Relaxed structures from a DFT study of these cases:
- a 2-atom Fe cluster on bare MgO(100)
- a single Fe adatom on bare MgO(100)
- a 3-atom Fe cluster on bare MgO(100)
- a 4-atom Fe cluster on bare MgO(100)
- a 5-atom Fe cluster on bare MgO(100)
- a 6-atom Fe cluster on bare MgO(100)

They can include metastable forms and reference structures, such as a clean host or a free molecule. Learned potentials proposed many of the starting structures, and made any amorphous part.

A slab (Fe2Mg48O48, net moment 6 μB), relaxed in rev-vdW-DF2 with the first 32 atoms held:
98
Lattice="11.8655 0 0 0 11.8655 0 0 0 22.7" pbc="T T F"
O 1.465 1.476 2
O 4.431 1.476 2
O 7.398 1.476 2
O 10.364 1.476 2
Mg 2.948 2.96 2.04
Mg 5.915 2.96 2.04
Mg 8.881 2.96 2.04
Mg 11.847 2.96 2.04
O 1.465 4.443 2
O 4.431 4.443 2
O 7.398 4.443 2
O 10.364 4.443 2
Mg 2.948 5.926 2.04
Mg 5.915 5.926 2.04
Mg 8.881 5.926 2.04
Mg 11.847 5.926 2.04
O 1.465 7.409 2
O 4.431 7.409 2
O 7.398 7.409 2
O 10.364 7.409 2
Mg 2.948 8.892 2.04
Mg 5.915 8.892 2.04
Mg 8.881 8.892 2.04
Mg 11.847 8.892 2.04
O 1.465 10.376 2
O 4.431 10.376 2
O 7.398 10.376 2
O 10.364 10.376 2
Mg 2.948 11.859 2.04
Mg 5.915 11.859 2.04
Mg 8.881 11.859 2.04
Mg 11.847 11.859 2.04
Mg 4.436 1.472 4.146
Mg 7.398 1.474 4.145
Mg 10.36 1.474 4.147
O 5.917 2.954 4.142
O 8.879 2.955 4.142
Mg 7.398 4.441 4.144
O 5.915 5.925 4.142
O 8.88 5.927 4.142
Mg 7.397 7.411 4.144
O 5.916 8.897 4.142
O 8.879 8.898 4.142
Mg 4.435 10.378 4.147
Mg 7.397 10.377 4.146
Mg 10.359 10.38 4.147
O 2.95 11.858 4.146
O 5.916 11.858 4.146
O 8.88 11.859 4.146
O 11.845 11.859 4.146
Mg 1.465 1.475 4.153
O 2.943 2.965 4.16
O 11.854 2.966 4.161
Mg 1.466 4.443 4.154
Mg 4.438 4.438 4.152
Mg 10.359 4.439 4.153
O 2.934 5.925 4.189
O 11.862 5.927 4.189
Mg 1.464 7.409 4.154
Mg 4.437 7.413 4.152
Mg 10.357 7.414 4.153
O 2.942 8.886 4.161
O 11.852 8.887 4.16
Mg 1.464 10.377 4.154
O 1.466 1.468 6.288
O 4.441 1.465 6.291
O 7.398 1.475 6.292
O 10.356 1.468 6.292
Mg 2.988 2.913 6.278
Mg 11.813 2.92 6.279
Mg 5.927 2.956 6.261
Mg 8.871 2.957 6.26
O 4.46 4.423 6.27
O 7.399 4.442 6.288
O 10.338 4.427 6.264
Mg 3.064 5.917 6.319
Mg 5.935 5.925 6.26
Mg 8.86 5.927 6.261
Mg 11.732 5.934 6.319
O 4.458 7.425 6.264
O 7.397 7.41 6.288
O 10.335 7.429 6.27
Mg 2.983 8.932 6.279
Mg 5.924 8.895 6.26
Mg 8.869 8.896 6.261
Mg 11.808 8.939 6.279
O 1.464 10.384 6.288
O 4.439 10.383 6.292
O 7.397 10.377 6.293
O 10.354 10.387 6.292
Mg 2.947 11.857 6.264
Mg 5.919 11.858 6.263
Mg 8.877 11.86 6.263
Mg 11.848 11.861 6.264
O 1.479 4.38 6.388
O 1.451 7.472 6.387
Fe 1.345 4.9 8.294
Fe 1.584 6.953 8.293

A slab (Fe2Mg48O48, net moment 6 μB), relaxed in PBEsol with the first 32 atoms held:
98
Lattice="11.8655 0 0 0 11.8655 0 0 0 22.7" pbc="T T F"
O 1.465 1.476 2
O 4.431 1.476 2
O 7.398 1.476 2
O 10.364 1.476 2
Mg 2.948 2.96 2.04
Mg 5.915 2.96 2.04
Mg 8.881 2.96 2.04
Mg 11.847 2.96 2.04
O 1.465 4.443 2
O 4.431 4.443 2
O 7.398 4.443 2
O 10.364 4.443 2
Mg 2.948 5.926 2.04
Mg 5.915 5.926 2.04
Mg 8.881 5.926 2.04
Mg 11.847 5.926 2.04
O 1.465 7.409 2
O 4.431 7.409 2
O 7.398 7.409 2
O 10.364 7.409 2
Mg 2.948 8.892 2.04
Mg 5.915 8.892 2.04
Mg 8.881 8.892 2.04
Mg 11.847 8.892 2.04
O 1.465 10.376 2
O 4.431 10.376 2
O 7.398 10.376 2
O 10.364 10.376 2
Mg 2.948 11.859 2.04
Mg 5.915 11.859 2.04
Mg 8.881 11.859 2.04
Mg 11.847 11.859 2.04
Mg 1.465 1.476 4.131
Mg 4.433 1.476 4.133
Mg 7.398 1.476 4.131
Mg 10.363 1.476 4.133
O 2.95 2.96 4.131
O 5.916 2.958 4.13
O 8.88 2.958 4.13
O 11.846 2.96 4.131
Mg 1.465 4.443 4.141
Mg 4.435 4.439 4.131
Mg 7.398 4.441 4.133
Mg 10.36 4.439 4.132
O 2.942 5.933 4.149
O 5.914 5.925 4.131
O 8.881 5.925 4.131
O 11.854 5.932 4.149
Mg 1.465 7.409 4.12
Mg 4.431 7.409 4.141
Mg 7.398 7.409 4.132
Mg 10.364 7.409 4.141
O 2.942 8.886 4.149
O 5.914 8.894 4.131
O 8.881 8.894 4.131
O 11.854 8.886 4.149
Mg 1.465 10.376 4.141
Mg 4.436 10.38 4.131
Mg 7.398 10.377 4.133
Mg 10.36 10.38 4.132
O 2.95 11.859 4.131
O 5.916 11.86 4.13
O 8.88 11.86 4.13
O 11.846 11.859 4.131
Mg 2.948 0.003 6.227
Mg 11.848 0.003 6.227
Mg 2.948 2.95 6.227
Mg 5.917 2.957 6.226
Mg 8.878 2.957 6.226
Mg 11.847 2.95 6.227
Mg 5.924 5.926 6.227
Mg 8.871 5.926 6.227
Mg 5.924 8.893 6.227
Mg 8.871 8.892 6.227
Mg 5.918 11.862 6.226
Mg 8.878 11.862 6.226
O 1.465 1.476 6.264
O 4.432 1.476 6.266
O 7.398 1.476 6.267
O 10.364 1.476 6.266
O 1.465 4.436 6.256
O 4.445 4.429 6.261
O 7.398 4.442 6.266
O 10.351 4.429 6.261
Mg 3 5.874 6.254
Mg 11.795 5.874 6.255
O 1.466 7.409 6.337
O 4.438 7.409 6.256
O 7.398 7.409 6.264
O 10.357 7.409 6.255
Mg 3 8.945 6.254
Mg 11.795 8.945 6.255
O 1.465 10.382 6.256
O 4.445 10.389 6.261
O 7.398 10.376 6.266
O 10.351 10.389 6.261
Fe 1.462 7.409 8.236
Fe 1.438 7.409 10.262

A slab (Fe2Mg48O48, net moment 6 μB), relaxed in rev-vdW-DF2 with the first 32 atoms held:
98
Lattice="11.8655 0 0 0 11.8655 0 0 0 22.7" pbc="T T F"
O 1.465 1.476 2
O 4.431 1.476 2
O 7.398 1.476 2
O 10.364 1.476 2
Mg 2.948 2.96 2.04
Mg 5.915 2.96 2.04
Mg 8.881 2.96 2.04
Mg 11.847 2.96 2.04
O 1.465 4.443 2
O 4.431 4.443 2
O 7.398 4.443 2
O 10.364 4.443 2
Mg 2.948 5.926 2.04
Mg 5.915 5.926 2.04
Mg 8.881 5.926 2.04
Mg 11.847 5.926 2.04
O 1.465 7.409 2
O 4.431 7.409 2
O 7.398 7.409 2
O 10.364 7.409 2
Mg 2.948 8.892 2.04
Mg 5.915 8.892 2.04
Mg 8.881 8.892 2.04
Mg 11.847 8.892 2.04
O 1.465 10.376 2
O 4.431 10.376 2
O 7.398 10.376 2
O 10.364 10.376 2
Mg 2.948 11.859 2.04
Mg 5.915 11.859 2.04
Mg 8.881 11.859 2.04
Mg 11.847 11.859 2.04
Mg 1.465 1.476 4.147
Mg 4.433 1.476 4.149
Mg 7.398 1.476 4.148
Mg 10.363 1.476 4.149
O 2.95 2.96 4.148
O 5.916 2.958 4.147
O 8.88 2.958 4.147
O 11.846 2.96 4.148
Mg 4.435 4.439 4.147
Mg 7.398 4.442 4.15
Mg 10.36 4.439 4.148
O 5.914 5.925 4.148
O 8.881 5.925 4.148
Mg 1.465 7.409 4.137
Mg 7.398 7.409 4.148
O 5.914 8.894 4.148
O 8.881 8.894 4.148
Mg 4.435 10.379 4.147
Mg 7.398 10.377 4.149
Mg 10.36 10.379 4.148
O 2.95 11.859 4.148
O 5.916 11.86 4.148
O 8.88 11.86 4.148
O 11.846 11.859 4.148
Mg 1.465 4.442 4.157
O 2.942 5.933 4.165
O 11.854 5.933 4.166
Mg 4.432 7.409 4.157
Mg 10.364 7.409 4.157
O 2.942 8.886 4.165
O 11.854 8.886 4.165
Mg 1.465 10.376 4.156
Mg 2.948 0.002 6.264
Mg 11.848 0.002 6.264
O 1.465 1.476 6.294
O 4.431 1.476 6.295
O 7.398 1.476 6.296
O 10.364 1.476 6.295
Mg 2.948 2.951 6.264
Mg 5.917 2.957 6.263
Mg 8.878 2.957 6.263
Mg 11.847 2.951 6.264
O 1.465 4.438 6.284
O 4.443 4.431 6.291
O 7.398 4.443 6.295
O 10.352 4.431 6.291
Mg 2.997 5.877 6.287
Mg 5.923 5.926 6.264
Mg 8.872 5.926 6.264
Mg 11.798 5.877 6.288
O 4.436 7.409 6.284
O 7.398 7.409 6.294
O 10.36 7.409 6.284
Mg 2.997 8.942 6.287
Mg 5.923 8.892 6.264
Mg 8.872 8.892 6.264
Mg 11.798 8.942 6.288
O 1.465 10.38 6.284
O 4.443 10.388 6.291
O 7.398 10.376 6.295
O 10.352 10.388 6.291
Mg 5.917 11.861 6.263
Mg 8.878 11.861 6.263
O 1.466 7.409 6.383
Fe 1.462 7.409 8.316
Fe 1.438 7.409 10.36

A slab (Fe3Mg48O48, net moment 8 μB), relaxed in r2SCAN+rVV10 with the first 32 atoms held:
99
Lattice="11.8655 0 0 0 11.8655 0 0 0 22.7" pbc="T T F"
O 1.465 1.476 2
O 4.431 1.476 2
O 7.398 1.476 2
O 10.364 1.476 2
Mg 2.948 2.96 2.04
Mg 5.915 2.96 2.04
Mg 8.881 2.96 2.04
Mg 11.847 2.96 2.04
O 1.465 4.443 2
O 4.431 4.443 2
O 7.398 4.443 2
O 10.364 4.443 2
Mg 2.948 5.926 2.04
Mg 5.915 5.926 2.04
Mg 8.881 5.926 2.04
Mg 11.847 5.926 2.04
O 1.465 7.409 2
O 4.431 7.409 2
O 7.398 7.409 2
O 10.364 7.409 2
Mg 2.948 8.892 2.04
Mg 5.915 8.892 2.04
Mg 8.881 8.892 2.04
Mg 11.847 8.892 2.04
O 1.465 10.376 2
O 4.431 10.376 2
O 7.398 10.376 2
O 10.364 10.376 2
Mg 2.948 11.859 2.04
Mg 5.915 11.859 2.04
Mg 8.881 11.859 2.04
Mg 11.847 11.859 2.04
Mg 1.464 1.479 4.126
Mg 4.432 1.478 4.121
Mg 7.396 1.479 4.121
Mg 10.366 1.478 4.125
O 2.942 2.953 4.131
O 5.915 2.962 4.114
O 8.887 2.951 4.133
Mg 1.469 4.45 4.12
Mg 4.435 4.448 4.116
Mg 7.395 4.448 4.116
Mg 10.36 4.45 4.119
O 2.955 5.93 4.108
O 5.915 5.928 4.113
O 8.874 5.93 4.107
O 11.847 5.93 4.106
Mg 1.468 7.408 4.111
Mg 4.433 7.408 4.113
Mg 7.396 7.408 4.113
Mg 10.361 7.408 4.112
O 2.954 8.89 4.109
O 5.915 8.89 4.112
O 8.876 8.892 4.11
O 11.846 8.893 4.109
Mg 1.47 10.368 4.118
Mg 4.436 10.369 4.112
Mg 7.392 10.368 4.111
Mg 10.36 10.368 4.118
O 2.943 11.863 4.126
O 5.915 11.856 4.114
O 8.886 11.863 4.125
O 11.847 0.007 4.162
O 11.847 2.942 4.168
O 4.442 1.474 6.224
O 7.389 1.474 6.226
Mg 2.997 3.01 6.227
Mg 5.914 2.959 6.201
Mg 8.834 3.009 6.228
O 1.486 4.484 6.19
O 4.444 4.454 6.226
O 7.385 4.454 6.227
O 10.342 4.484 6.186
Mg 2.951 5.938 6.196
Mg 5.914 5.93 6.198
Mg 8.878 5.938 6.195
Mg 11.847 5.955 6.195
O 1.466 7.412 6.223
O 4.433 7.41 6.228
O 7.396 7.41 6.228
O 10.363 7.413 6.223
Mg 2.951 8.878 6.194
Mg 5.914 8.886 6.196
Mg 8.877 8.878 6.194
Mg 11.848 8.867 6.194
O 1.485 10.341 6.203
O 10.343 10.345 6.211
O 4.444 10.364 6.226
O 7.385 10.364 6.226
Mg 3.004 11.811 6.202
Mg 8.823 11.81 6.194
Mg 5.914 11.86 6.198
O 1.544 1.459 6.306
O 10.286 1.451 6.316
Mg 11.845 3.122 6.292
Mg 11.851 11.721 6.263
Fe 1.105 1.526 8.148
Fe 10.703 1.49 8.173
Fe 0.005 2.774 9.597

A slab (Fe3Mg48O48, net moment 12 μB), relaxed in r2SCAN+rVV10 with the first 32 atoms held:
99
Lattice="11.8655 0 0 0 11.8655 0 0 0 22.7" pbc="T T F"
O 1.465 1.476 2
O 4.431 1.476 2
O 7.398 1.476 2
O 10.364 1.476 2
Mg 2.948 2.96 2.04
Mg 5.915 2.96 2.04
Mg 8.881 2.96 2.04
Mg 11.847 2.96 2.04
O 1.465 4.443 2
O 4.431 4.443 2
O 7.398 4.443 2
O 10.364 4.443 2
Mg 2.948 5.926 2.04
Mg 5.915 5.926 2.04
Mg 8.881 5.926 2.04
Mg 11.847 5.926 2.04
O 1.465 7.409 2
O 4.431 7.409 2
O 7.398 7.409 2
O 10.364 7.409 2
Mg 2.948 8.892 2.04
Mg 5.915 8.892 2.04
Mg 8.881 8.892 2.04
Mg 11.847 8.892 2.04
O 1.465 10.376 2
O 4.431 10.376 2
O 7.398 10.376 2
O 10.364 10.376 2
Mg 2.948 11.859 2.04
Mg 5.915 11.859 2.04
Mg 8.881 11.859 2.04
Mg 11.847 11.859 2.04
Mg 1.467 1.476 4.124
Mg 4.436 1.474 4.119
Mg 7.397 1.475 4.116
Mg 10.359 1.472 4.117
O 2.939 2.966 4.133
O 5.918 2.953 4.11
O 8.88 2.955 4.113
O 11.854 2.968 4.132
Mg 1.468 4.445 4.124
Mg 4.438 4.439 4.12
Mg 7.395 4.442 4.116
Mg 10.355 4.436 4.118
O 5.917 5.926 4.111
O 8.882 5.926 4.113
Mg 1.468 7.407 4.123
Mg 4.438 7.413 4.12
Mg 7.395 7.41 4.116
Mg 10.355 7.416 4.118
O 2.939 8.886 4.132
O 5.918 8.899 4.11
O 8.88 8.897 4.113
O 11.854 8.884 4.132
Mg 1.467 10.376 4.124
Mg 4.436 10.379 4.118
Mg 7.397 10.377 4.116
Mg 10.359 10.38 4.117
O 2.95 11.859 4.118
O 5.916 11.859 4.116
O 8.88 11.859 4.115
O 11.846 11.859 4.118
O 2.932 5.926 4.155
O 11.86 5.926 4.152
O 1.465 1.474 6.23
O 4.44 1.466 6.232
O 7.398 1.475 6.233
O 10.355 1.466 6.231
Mg 2.993 2.918 6.227
Mg 11.806 2.911 6.214
Mg 5.925 2.957 6.2
Mg 8.868 2.956 6.201
O 4.46 4.419 6.191
O 7.399 4.442 6.229
O 10.341 4.426 6.211
Mg 5.93 5.926 6.211
Mg 8.855 5.926 6.202
Mg 11.724 5.926 6.23
O 4.459 7.433 6.19
O 7.399 7.41 6.229
O 10.341 7.425 6.21
Mg 2.993 8.934 6.226
Mg 5.925 8.895 6.2
Mg 8.869 8.896 6.201
Mg 11.806 8.941 6.215
O 1.465 10.377 6.231
O 4.44 10.386 6.232
O 7.398 10.377 6.233
O 10.355 10.385 6.231
Mg 2.949 11.859 6.207
Mg 5.918 11.859 6.204
Mg 8.876 11.859 6.203
Mg 11.848 11.859 6.206
O 1.459 4.419 6.338
Mg 3.071 5.926 6.269
O 1.46 7.433 6.339
Fe 1.369 4.776 8.32
Fe 1.375 7.076 8.321
Fe 3.239 5.914 9.174

A slab (Fe3Mg48O48, net moment 10 μB), relaxed in r2SCAN+rVV10 with the first 32 atoms held:
99
Lattice="11.8655 0 0 0 11.8655 0 0 0 22.7" pbc="T T F"
O 1.465 1.476 2
O 4.431 1.476 2
O 7.398 1.476 2
O 10.364 1.476 2
Mg 2.948 2.96 2.04
Mg 5.915 2.96 2.04
Mg 8.881 2.96 2.04
Mg 11.847 2.96 2.04
O 1.465 4.443 2
O 4.431 4.443 2
O 7.398 4.443 2
O 10.364 4.443 2
Mg 2.948 5.926 2.04
Mg 5.915 5.926 2.04
Mg 8.881 5.926 2.04
Mg 11.847 5.926 2.04
O 1.465 7.409 2
O 4.431 7.409 2
O 7.398 7.409 2
O 10.364 7.409 2
Mg 2.948 8.892 2.04
Mg 5.915 8.892 2.04
Mg 8.881 8.892 2.04
Mg 11.847 8.892 2.04
O 1.465 10.376 2
O 4.431 10.376 2
O 7.398 10.376 2
O 10.364 10.376 2
Mg 2.948 11.859 2.04
Mg 5.915 11.859 2.04
Mg 8.881 11.859 2.04
Mg 11.847 11.859 2.04
O 8.871 0.004 4.103
Mg 1.465 1.475 4.12
Mg 4.433 1.474 4.117
Mg 7.394 1.48 4.113
Mg 10.358 1.485 4.112
O 2.952 2.954 4.112
O 5.917 2.958 4.113
O 8.878 2.963 4.111
O 11.847 2.959 4.113
Mg 1.466 4.436 4.121
Mg 4.442 4.432 4.108
Mg 7.4 4.441 4.117
Mg 10.364 4.444 4.125
O 2.954 5.92 4.112
O 5.921 5.922 4.112
O 8.889 5.935 4.13
Mg 1.475 7.399 4.127
Mg 4.438 7.408 4.121
Mg 7.399 7.409 4.12
Mg 10.361 7.403 4.119
O 5.915 8.892 4.113
O 8.885 8.889 4.12
O 11.853 8.887 4.146
Mg 1.471 10.379 4.118
Mg 4.43 10.375 4.125
Mg 7.389 10.382 4.112
Mg 10.345 10.394 4.106
O 2.939 11.85 4.13
O 5.911 11.862 4.111
O 11.851 11.855 4.12
O 11.847 5.939 4.151
O 2.935 8.893 4.151
Mg 2.969 0.018 6.226
Mg 8.864 0.01 6.191
Mg 11.803 0.044 6.208
O 1.461 1.475 6.227
O 4.434 1.478 6.231
O 7.394 1.48 6.228
O 10.353 1.491 6.224
Mg 2.951 2.945 6.198
Mg 5.919 2.956 6.199
Mg 8.878 2.96 6.199
Mg 11.848 2.951 6.202
O 1.487 4.412 6.22
O 4.449 4.425 6.224
O 7.396 4.44 6.232
O 10.354 4.429 6.213
Mg 3.011 5.863 6.175
Mg 5.929 5.923 6.199
Mg 8.856 5.905 6.226
O 1.547 7.326 6.244
O 4.462 7.387 6.22
O 7.399 7.414 6.227
Mg 5.923 8.892 6.202
Mg 8.83 8.936 6.208
Mg 11.764 8.975 6.18
O 4.445 10.386 6.213
O 7.384 10.387 6.224
O 10.322 10.418 6.171
Mg 5.913 11.862 6.199
Mg 11.856 5.833 6.289
O 10.327 7.442 6.318
Mg 3.042 8.883 6.289
O 1.432 10.413 6.32
Fe 1.232 7.643 8.132
Fe 10.899 7.563 8.336
Fe 1.313 9.841 8.334

A slab (Fe3Mg48O48, net moment 8 μB), relaxed in r2SCAN+rVV10 with the first 32 atoms held:
99
Lattice="11.8655 0 0 0 11.8655 0 0 0 22.7" pbc="T T F"
O 1.465 1.476 2
O 4.431 1.476 2
O 7.398 1.476 2
O 10.364 1.476 2
Mg 2.948 2.96 2.04
Mg 5.915 2.96 2.04
Mg 8.881 2.96 2.04
Mg 11.847 2.96 2.04
O 1.465 4.443 2
O 4.431 4.443 2
O 7.398 4.443 2
O 10.364 4.443 2
Mg 2.948 5.926 2.04
Mg 5.915 5.926 2.04
Mg 8.881 5.926 2.04
Mg 11.847 5.926 2.04
O 1.465 7.409 2
O 4.431 7.409 2
O 7.398 7.409 2
O 10.364 7.409 2
Mg 2.948 8.892 2.04
Mg 5.915 8.892 2.04
Mg 8.881 8.892 2.04
Mg 11.847 8.892 2.04
O 1.465 10.376 2
O 4.431 10.376 2
O 7.398 10.376 2
O 10.364 10.376 2
Mg 2.948 11.859 2.04
Mg 5.915 11.859 2.04
Mg 8.881 11.859 2.04
Mg 11.847 11.859 2.04
Mg 1.473 1.469 4.12
Mg 4.432 1.473 4.113
Mg 7.391 1.471 4.122
Mg 10.364 1.473 4.13
O 2.948 2.96 4.113
O 5.912 2.961 4.11
Mg 1.471 4.447 4.122
Mg 4.431 4.446 4.113
Mg 7.391 4.45 4.124
Mg 10.362 4.445 4.128
O 2.949 5.93 4.113
O 5.912 5.931 4.112
O 8.885 5.921 4.133
O 11.844 5.921 4.128
Mg 1.472 7.415 4.114
Mg 4.432 7.411 4.116
Mg 7.393 7.413 4.118
Mg 10.361 7.412 4.122
O 2.951 8.892 4.114
O 5.912 8.892 4.114
O 8.877 8.893 4.114
O 11.851 8.893 4.113
Mg 1.471 10.371 4.115
Mg 4.432 10.373 4.115
Mg 7.392 10.371 4.116
Mg 10.364 10.374 4.122
O 2.951 11.854 4.112
O 5.912 11.853 4.111
O 8.886 11.864 4.13
O 11.844 11.863 4.129
O 8.898 2.961 4.169
O 11.832 2.959 4.165
O 1.5 1.456 6.21
O 4.431 1.476 6.227
O 7.363 1.459 6.202
Mg 2.974 2.958 6.199
Mg 5.886 2.959 6.196
O 4.429 4.443 6.228
O 1.491 4.461 6.216
O 7.363 4.461 6.209
Mg 2.961 5.93 6.2
Mg 5.902 5.929 6.202
Mg 0.027 5.99 6.205
Mg 8.833 5.986 6.236
O 1.476 7.421 6.229
O 4.431 7.41 6.233
O 7.385 7.423 6.23
O 10.365 7.425 6.22
Mg 2.954 8.892 6.201
Mg 5.91 8.893 6.203
Mg 8.882 8.893 6.204
Mg 11.845 8.893 6.202
O 1.477 10.362 6.23
O 4.432 10.375 6.233
O 7.386 10.363 6.228
O 10.364 10.363 6.225
Mg 0.03 11.8 6.217
Mg 8.833 11.802 6.222
Mg 2.962 11.855 6.2
Mg 5.903 11.856 6.2
O 10.382 1.387 6.314
Mg 0.121 2.945 6.263
Mg 8.729 2.963 6.278
O 10.371 4.533 6.316
Fe 10.264 1.843 8.162
Fe 10.412 4.111 8.161
Fe 9.508 3.048 9.908

A slab (Fe3Mg48O48, net moment 8 μB), relaxed in r2SCAN+rVV10 with the first 32 atoms held:
99
Lattice="11.8655 0 0 0 11.8655 0 0 0 22.7" pbc="T T F"
O 1.465 1.476 2
O 4.431 1.476 2
O 7.398 1.476 2
O 10.364 1.476 2
Mg 2.948 2.96 2.04
Mg 5.915 2.96 2.04
Mg 8.881 2.96 2.04
Mg 11.847 2.96 2.04
O 1.465 4.443 2
O 4.431 4.443 2
O 7.398 4.443 2
O 10.364 4.443 2
Mg 2.948 5.926 2.04
Mg 5.915 5.926 2.04
Mg 8.881 5.926 2.04
Mg 11.847 5.926 2.04
O 1.465 7.409 2
O 4.431 7.409 2
O 7.398 7.409 2
O 10.364 7.409 2
Mg 2.948 8.892 2.04
Mg 5.915 8.892 2.04
Mg 8.881 8.892 2.04
Mg 11.847 8.892 2.04
O 1.465 10.376 2
O 4.431 10.376 2
O 7.398 10.376 2
O 10.364 10.376 2
Mg 2.948 11.859 2.04
Mg 5.915 11.859 2.04
Mg 8.881 11.859 2.04
Mg 11.847 11.859 2.04
Mg 1.458 1.484 4.119
Mg 4.438 1.483 4.119
Mg 7.403 1.482 4.114
Mg 10.359 1.482 4.114
O 2.948 2.959 4.11
O 5.919 2.962 4.11
O 8.881 2.963 4.112
O 11.843 2.962 4.111
Mg 1.462 4.443 4.112
Mg 4.434 4.443 4.112
Mg 7.4 4.443 4.114
Mg 10.362 4.443 4.114
O 2.948 5.926 4.111
O 5.919 5.924 4.111
O 8.881 5.923 4.112
O 11.843 5.924 4.111
Mg 1.459 7.402 4.12
Mg 4.438 7.402 4.119
Mg 7.403 7.403 4.114
Mg 10.359 7.403 4.114
O 5.909 8.896 4.128
O 8.881 8.888 4.111
O 11.853 8.896 4.128
Mg 1.461 10.375 4.122
Mg 4.436 10.376 4.122
Mg 7.401 10.376 4.12
Mg 10.361 10.376 4.12
O 5.909 11.855 4.128
O 8.881 11.863 4.111
O 11.853 11.855 4.129
O 2.949 8.91 4.16
O 2.948 11.841 4.16
Mg 5.975 0.039 6.217
Mg 11.788 0.038 6.217
O 1.448 1.504 6.208
O 4.447 1.504 6.206
O 7.411 1.49 6.222
O 10.352 1.489 6.224
Mg 2.948 2.985 6.195
Mg 5.919 2.971 6.198
Mg 8.881 2.965 6.197
Mg 11.844 2.971 6.197
O 1.464 4.443 6.224
O 4.432 4.443 6.224
O 7.398 4.443 6.228
O 10.363 4.443 6.228
Mg 2.948 5.901 6.196
Mg 5.918 5.914 6.197
Mg 8.881 5.921 6.198
Mg 11.843 5.915 6.197
O 1.449 7.382 6.207
O 4.448 7.381 6.208
O 7.41 7.397 6.224
O 10.35 7.396 6.222
Mg 5.975 8.848 6.216
Mg 11.786 8.848 6.216
Mg 8.881 8.893 6.199
O 7.412 10.374 6.214
O 10.35 10.377 6.214
Mg 8.881 11.857 6.2
Mg 2.945 0.127 6.252
Mg 2.953 8.758 6.251
O 1.383 10.377 6.306
O 4.513 10.373 6.306
Fe 1.806 10.309 8.161
Fe 4.09 10.441 8.162
Fe 2.946 10.425 10.097

A slab (Fe3Mg48O48, net moment 8 μB), relaxed in PBEsol with the first 32 atoms held:
99
Lattice="11.8655 0 0 0 11.8655 0 0 0 22.7" pbc="T T F"
O 1.465 1.476 2
O 4.431 1.476 2
O 7.398 1.476 2
O 10.364 1.476 2
Mg 2.948 2.96 2.04
Mg 5.915 2.96 2.04
Mg 8.881 2.96 2.04
Mg 11.847 2.96 2.04
O 1.465 4.443 2
O 4.431 4.443 2
O 7.398 4.443 2
O 10.364 4.443 2
Mg 2.948 5.926 2.04
Mg 5.915 5.926 2.04
Mg 8.881 5.926 2.04
Mg 11.847 5.926 2.04
O 1.465 7.409 2
O 4.431 7.409 2
O 7.398 7.409 2
O 10.364 7.409 2
Mg 2.948 8.892 2.04
Mg 5.915 8.892 2.04
Mg 8.881 8.892 2.04
Mg 11.847 8.892 2.04
O 1.465 10.376 2
O 4.431 10.376 2
O 7.398 10.376 2
O 10.364 10.376 2
Mg 2.948 11.859 2.04
Mg 5.915 11.859 2.04
Mg 8.881 11.859 2.04
Mg 11.847 11.859 2.04
Mg 1.467 1.476 4.139
Mg 4.434 1.475 4.133
Mg 7.396 1.474 4.128
Mg 10.358 1.471 4.128
O 2.942 2.966 4.149
O 5.918 2.953 4.124
O 8.88 2.954 4.125
O 11.85 2.964 4.141
Mg 1.467 4.443 4.141
Mg 4.436 4.438 4.138
Mg 7.397 4.44 4.126
Mg 10.357 4.438 4.134
O 5.919 5.926 4.123
O 8.882 5.926 4.125
Mg 1.467 7.409 4.14
Mg 4.437 7.414 4.138
Mg 7.397 7.412 4.127
Mg 10.358 7.414 4.134
O 2.942 8.886 4.148
O 5.918 8.899 4.124
O 8.88 8.898 4.125
O 11.85 8.888 4.141
Mg 1.467 10.376 4.139
Mg 4.434 10.377 4.133
Mg 7.396 10.378 4.128
Mg 10.358 10.381 4.128
O 2.95 11.859 4.13
O 5.915 11.859 4.129
O 8.879 11.859 4.128
O 11.845 11.859 4.13
O 2.934 5.926 4.181
O 11.859 5.926 4.172
Mg 11.801 2.904 6.234
Mg 5.928 2.955 6.223
Mg 8.867 2.955 6.222
O 4.474 4.423 6.232
O 10.332 4.423 6.245
Mg 5.948 5.926 6.219
Mg 8.857 5.926 6.222
O 4.474 7.429 6.232
O 10.332 7.429 6.245
Mg 5.928 8.897 6.223
Mg 8.867 8.897 6.223
Mg 11.801 8.948 6.234
Mg 2.947 11.859 6.228
Mg 5.918 11.859 6.227
Mg 8.875 11.859 6.225
Mg 11.849 11.859 6.226
O 1.463 1.466 6.26
O 4.442 1.465 6.265
O 7.398 1.475 6.263
O 10.352 1.464 6.262
Mg 2.992 2.915 6.268
O 1.44 4.366 6.327
O 7.402 4.441 6.256
Mg 3.107 5.926 6.322
Mg 11.716 5.926 6.281
O 7.402 7.41 6.257
O 1.44 7.486 6.328
Mg 2.992 8.937 6.268
O 1.463 10.386 6.26
O 4.442 10.387 6.265
O 7.398 10.377 6.263
O 10.352 10.388 6.262
Fe 1.493 4.828 8.165
Fe 1.493 7.024 8.165
Fe 2.624 5.925 9.627
